DFT results

When BiFPo (P-3m1) is calculated with HSE06 hybrid DFT, the calculated energy gap is 0.53 eV.
When the copper cobalt ruthenium oxide CuCo3Ru4O12 (Im-3) is calculated with PBE+U, the calculated energy gap is 0.00 eV.